r²SCAN+rVV10 run on a-GeS₂, one N2 molecule (remark: not checked against measurements; a learned potential made the glass) finished: incorporation energy at the lowest-energy site (relative to the isolated gas species, negative if bound, median of 5 supercells) = -0.21 eV, energy of solution from the free gas into the most stable site, zero-point energy included (negative if bound, median of 5 simulation cells) = -0.18 eV
PBE0-D3(BJ) on r²SCAN+rVV10 geometries run on a-HfAl₂O₅, one H2 molecule (remark: not checked against measurements; a learned potential made the glass; for the intact gas, which may also react with the glass) finished: incorporation energy at the lowest-energy site (relative to the isolated gas species, negative if bound, median of 5 supercells) = 0.19 eV